DFT results

PET-OMAD-S (machine-learned potential) gives HfTi3Ge2Si6 in P2 an atomic volume of 14.8 Å³/atom.
PET-OMat-S (machine-learned potential) predicts that Ga6PAs2Sb3 in Pm has an atomic volume of 26.3 Å³/atom.